With HSE, we obtain for Ba2ZrS4 (I4/mmm) (remark: or more) a largest principal electron effective mass (HSE06) of 50 m_0.